[PBEsol ΔSCF on HSE06+D3(BJ) geometries] a-Al2O3-coated MoS2 monolayer, O atom (bonded to 3 Al at 1.82 to 1.88 Å; 6.5 Å into the amorphous Al2O3 from the interface) in a stack (remark: atoms' shifts narrowly missed their lab check; one small model of the interface): O 1s XPS peak shift towards higher binding energy from the average position inside the amorphous Al2O3 = -0.56 eV, ΔE_B(O 1s, initial state) relative to the amorphous Al2O3 interior mean = -0.42 eV, O 1s binding-energy shift due to final-state effects (reference: average line inside the amorphous Al2O3 film) = -0.14 eV
[r2SCAN ΔSCF] amorphous form of Ga2O3, O atom (neighbours Ga at 1.83 Å (which has 4 O), Ga at 1.85 Å (4 O), Ga at 2.10 Å (5 O); 3.38 Å from the defect) at an O vacancy holding one H (charge +1; as H on metal; the missing O was bonded to 3 Ga; nearest metals Ga at 1.8 Å, Ga at 1.9 Å, Ga at 2.4 Å, Ga at 3.3 Å and Ga at 3.6 Å) (remark: not checked against measurements; a learned potential made the glass; without the cell's charged background, about 0.2 eV higher per unit of positive charge): oxygen 1s core-level binding energy minus its mean value in the film without defects = 0.25 eV
[r2SCAN ΔSCF on r2SCAN+rVV10 geometries] clean Si0.5Ge0.5(100)-p(2×2) with buckled dimers, O atom (bonded to H and C) of intact adsorbed hexafluoroacetylacetone (enol), adsorption density 0.82 nm⁻² (remark: not checked against measurements; one random arrangement of the alloy): core-level O 1s binding-energy shift (relative to O bonded to H and C in gaseous Hhfac) = -2.61 eV, initial-state part of the O 1s shift (relative to O bonded to H and C in gaseous Hhfac) = -1.05 eV, final-state (screening) part of the O 1s shift (relative to O bonded to H and C in gaseous Hhfac) = -1.56 eV
[r2SCAN ΔSCF] amorphous phase of In-Ga-Zn-O with 2:2:1 cation stoichiometry, O atom (neighbours Ga at 1.91 Å (which has 5 O), Ga at 1.91 Å (5 O), In at 2.08 Å (5 O); 2.5 Å from the defect) at interstitial H (charge -1; as H on metal; nearest metals Ga at 1.6 Å, In at 1.9 Å, Ga at 2.7 Å, Zn at 3.1 Å and Ga at 3.2 Å) (remark: not checked against measurements; a learned potential made the glass; usually not the lowest form at this charge; without the cell's charged background, about 0.2 eV higher per unit of positive charge): oxygen 1s core-level binding energy minus its mean value in the film without defects = -0.62 eV
[PBEsol ΔSCF on r2SCAN+rVV10 geometries] clean (0001) surface of cobalt, O atom (bonded to C, and to Co of the surface) of intact adsorbed HCOOH, adsorption density 1.19 nm⁻² (remark: not checked against measurements): O 1s core-electron binding energy shift (ΔCEBE) relative to O bound to C in an isolated HCOOH molecule once the adsorbate-free substrate's work function is added = -1.63 eV
[HSE06 ΔSCF] amorphous SiO2 with an orthorhombic HfO2(100) overlayer, O atom (bonded to 3 Hf at 2.04 to 2.19 Å; 1.8 Å into the orthorhombic HfO2 from the interface) in a stack (remark: atoms' shifts narrowly missed their lab check; one small model of the interface): O 1s photoelectron peak shift in binding energy, zeroed at the mean line within the orthorhombic HfO2 film = -0.07 eV
[PBEsol ΔSCF on r2SCAN geometries] hexagonal La2O3 in P-3m1, vacancy of La next to interstitial H, charge -2, atom: O with 3 La at 2.29 to 2.33 Å, 2.5 Å from the defect (remark: such values missed their lab check): O 1s core-level shift relative to the same site in the perfect crystal = -0.61 eV, O 1s core-level shift with respect to the site-averaged pristine bulk value = -0.48 eV
[LAK ΔSCF on r2SCAN geometries] amorphous phase of In-Ga-Zn-O with 1:3:2 cation stoichiometry, O atom (neighbours Ga at 1.85 Å (which has 4 O), Zn at 2.05 Å (5 O), In at 2.19 Å (4 O), In at 2.39 Å (6 O); 2.62 Å from the defect) at interstitial H (charge -1; as H on metal; nearest metals In at 1.8 Å, Zn at 2.0 Å, In at 2.8 Å, Ga at 2.9 Å and Zn at 3.2 Å) (remark: not checked against measurements; a learned potential made the glass; usually not the lowest form at this charge; without the cell's charged background, about 0.2 eV higher per unit of positive charge): oxygen 1s core-level binding energy minus its mean value in the film without defects = -0.45 eV
[RPBE ΔSCF on r2SCAN+rVV10 geometries] O-covered Mo(110) (0.50 ML, threefold sites, 2×1), O atom (in C5MoO5; bonded to C, and to Mo of the surface; O-C 1.25 Å, O-surface Mo 2.17 Å) of reacted Mo(CO)6 (split into C5MoO5 (on Mo and O) and CO (on Mo)), adsorption density 0.89 nm⁻² (remark: not checked against measurements; other products may be lower): core-level shift (CLS) of O 1s, after addition of the surface's pre-adsorption work function, with respect to O bound to C in the free hexacarbonylmolybdenum(0) molecule = -3.73 eV
[HSE06 ΔSCF on r2SCAN geometries] HZO in Pc, #7, oxygen–oxygen defect pair (O_i–O_i), polar orthorhombic phase, Hf and Zr in alternate (001) planes, charge +2, on the O site with 2 Hf at 2.04 to 2.13 Å and 1 Zr at 2.17 Å and the O site with 2 Zr at 2.04 to 2.16 Å and 1 Hf at 2.13 Å, atom: O with 1 O at 1.47 Å, 1 Hf at 2.04 Å and 1 Zr at 2.19 Å, part of the defect (remark: such values missed their lab check): O 1s core-level shift with respect to the site-averaged pristine bulk value = 2.84 eV
[r2SCAN ΔSCF] amorphous HfO2 and amorphous SiO2 between TiN(001) electrodes with 1.7 more O per nm², O atom (bonded to 2 Hf at 2.03 to 2.13 Å and 1 Ti at 2.08 Å; 2.8 Å from the defect's centre; 2.1 Å into the amorphous HfO2 from the electrode's outer plane) at an O vacancy (2.1 Å into the amorphous HfO2 from the electrode's outer plane) in a stack (remark: atoms' shifts narrowly missed their lab check; one small model of the interface; includes a wider rearrangement of the stack; atoms move off their sites): E_B(O 1s, with defect) − E_B(O 1s, same atom without defect) = -0.05 eV
[HSE06 ΔSCF on r2SCAN geometries] amorphous In-Zn mixed oxide with a molar In-to-Zn ratio of 1:3, O atom (neighbours Zn at 1.97 Å (which has 5 O), Zn at 2.00 Å (4 O), In at 2.13 Å (5 O), In at 2.16 Å (6 O); 2.56 Å from the defect) at interstitial H (charge -1; as H on metal; nearest metals In at 2.0 Å, In at 2.1 Å, Zn at 2.4 Å, Zn at 2.6 Å and Zn at 2.7 Å) (remark: not checked against measurements; a learned potential made the glass; usually not the lowest form at this charge; without the cell's charged background, about 0.2 eV higher per unit of positive charge): oxygen 1s core-level binding energy minus its mean value in the film without defects = -0.04 eV
[r2SCAN ΔSCF] monoclinic HfO2 in P21/c, interstitial O, charge -2, atom: O with 3 Hf at 2.07 to 2.17 Å and 5 O at 2.34 to 2.60 Å, part of the defect (remark: such values missed their lab check): O 1s core-level shift with respect to the site-averaged pristine bulk value = -1.52 eV, initial-state O 1s binding-energy shift with respect to the O site average in the pristine crystal = -1.35 eV, screening contribution to the O 1s binding-energy shift vs. the oxygen site average in the pristine crystal = -0.17 eV
[RPBE ΔSCF on r2SCAN+rVV10 geometries] clean (110) surface of tungsten, O atom (bonded to Ru) of intact adsorbed RuO4, adsorption density 0.88 nm⁻² (remark: not checked against measurements; partly dissociated, with a bond stretched by over 18%; at best metastable, as a reacted form is lower; a charge-transfer final state, so the main line may lie higher): O 1s core-electron binding energy shift (ΔCEBE) relative to O bound to Ru in an isolated RuO4 molecule once the adsorbate-free substrate's work function is added = -4.41 eV
[RPBE ΔSCF on r2SCAN+rVV10 geometries] bare NiAl(110), O atom (bonded to 2 Al and Ni of the surface; one of 2 alike) of reacted O2 (split into 2 × O (on Al and Ni)), coverage 1.08 per nm² (remark: not checked against measurements; other products may be lower): O 1s binding energy shift relative to O bonded to 2 H in gas-phase H2O, with the work function of the adsorbate-free surface added = -5.53 eV
[r2SCAN ΔSCF on HSE06 geometries] a-HfO2-coated a-Al2O3, O atom (bonded to 1 Al at 1.80 Å and 2 Hf at 2.01 to 2.27 Å; 4.9 Å from the defect's centre; 1.6 Å into the amorphous HfO2 from the interface) at an O vacancy (charge 0; 1.0 Å into the amorphous Al2O3 from the interface) in a stack (remark: atoms' shifts narrowly missed their lab check; one small model of the interface): oxygen 1s binding energy minus its average over the interior of the amorphous HfO2 lacking the defect = 0.04 eV
[PBEsol ΔSCF on r2SCAN+rVV10 geometries] clean RuAl(110), O atom (bonded to N, and to Ru of the surface) of intact adsorbed Co(CO)3(NO), adsorption density 1.00 nm⁻² (remark: not checked against measurements; at best metastable, as a reacted form is lower): O 1s core-electron binding energy shift (ΔCEBE) relative to O bound to N in an isolated Co(CO)3(NO) molecule once the adsorbate-free substrate's work function is added = -4.51 eV
[HSE06 ΔSCF on r2SCAN geometries] amorphous phase of In-Ga-Zn-O with 3:1:2 cation stoichiometry, O atom (of a hydroxyl; neighbours Zn at 2.05 Å (which has 4 O), In at 2.39 Å (4 O), In at 2.64 Å (6 O); H at 0.977 Å; 0.98 Å from the defect) at interstitial H (charge -1; as a hydroxyl; nearest metals Zn at 2.3 Å, Zn at 2.5 Å, In at 2.6 Å, In at 2.6 Å and In at 2.9 Å) (remark: a learned potential made the glass; it may ionize in a larger cell; metals trap two of the electrons, and in HSE06 such forms are almost never as stable as charge +1; without the cell's charged background, about 0.2 eV higher per unit of positive charge): oxygen 1s core-level binding energy minus its mean value in the film without defects = 0.70 eV
[r2SCAN ΔSCF] amorphous In-Ga-Zn oxide (In:Ga:Zn = 1:3:6), O atom (neighbours Ga at 1.85 Å (which has 4 O), Zn at 2.01 Å (4 O), Zn at 2.04 Å (3 O), Zn at 2.29 Å (4 O); 3.11 Å from the defect) at an O vacancy (charge 0; the missing O was bonded to 1 In and 2 Zn; nearest metals Zn at 1.6 Å, Zn at 1.7 Å, In at 1.9 Å, Zn at 3.0 Å and Zn at 3.0 Å) (remark: not checked against measurements; a learned potential made the glass): oxygen 1s core-level binding energy minus its mean value in the film without defects = -0.20 eV
[r2SCAN ΔSCF] amorphous InGaZnO4, O atom (neighbours Ga at 1.89 Å (which has 4 O), Zn at 1.96 Å (5 O), In at 2.14 Å (4 O), Zn at 2.16 Å (5 O); 2.71 Å from the defect) at interstitial H (charge -1; as H on metal; nearest metals Zn at 1.8 Å, In at 2.0 Å, Ga at 2.8 Å, Ga at 3.1 Å and In at 3.2 Å) (remark: not checked against measurements; a learned potential made the glass; usually not the lowest form at this charge; without the cell's charged background, about 0.2 eV higher per unit of positive charge): oxygen 1s core-level binding energy minus its mean value in the film without defects = 0.04 eV
[r2SCAN ΔSCF] α-quartz silica, tin–lithium defect pair (Sn_Si–Li_i), charge +1, atom: O with 1 Si at 1.63 Å, 1 Li at 1.96 Å and 1 Sn at 1.96 Å, 2.0 Å from the defect (remark: such values missed their lab check): O 1s core-level shift (CLS) referenced to the ideal bulk crystal = 0.74 eV, initial-state O 1s binding-energy shift with respect to the pristine crystal = 1.34 eV, screening contribution to the O 1s binding-energy shift with respect to the pristine crystal = -0.60 eV
[LAK ΔSCF on r2SCAN geometries] amorphous phase of In-Ga-Zn-O with 2:1:1 cation stoichiometry, O atom (neighbours Ga at 1.84 Å (which has 4 O), In at 2.15 Å (5 O), In at 2.16 Å (6 O); 3.11 Å from the defect) at an O vacancy holding one H (charge -1; as H on metal; the missing O was bonded to 2 In and 1 Ga; nearest metals Ga at 1.5 Å, In at 1.7 Å, In at 2.3 Å, Ga at 3.8 Å and In at 3.9 Å) (remark: not checked against measurements; a learned potential made the glass; metals trap two of the electrons, and in HSE06 such forms are almost never as stable as charge +1; without the cell's charged background, about 0.2 eV higher per unit of positive charge): oxygen 1s core-level binding energy minus its mean value in the film without defects = -0.21 eV
[r2SCAN ΔSCF on HSE06 geometries] a-Al2O3-coated a-InGaZnO4, O atom (bonded to 3 Al at 1.78 to 1.82 Å; 2.9 Å from the defect's centre; 1.5 Å into the amorphous Al2O3 from the interface) at an O vacancy with added N (charge 0; spin moment 1 μB; 0.6 Å into the amorphous InGaZnO4 from the interface) in a stack (remark: atoms' shifts narrowly missed their lab check; one small model of the interface; the mean of any spin-split line; the band offset between the layers probably has the wrong sign): oxygen 1s binding energy minus its average over the interior of the amorphous InGaZnO4 lacking the defect = 1.20 eV
[PBEsol ΔSCF on r2SCAN+rVV10 geometries] Ru(0001) with 1 ML of H in fcc sites, O atom (in OH; bonded to H, and to 3 Ru of the surface) of reacted atomic O (turned into OH (with H from the slab, on Ru)), adsorption density 0.99 nm⁻² (remark: not checked against measurements; other products may be lower): O 1s binding energy shift relative to O bonded to 2 H in gas-phase H2O, with the work function of the adsorbate-free surface added = -3.27 eV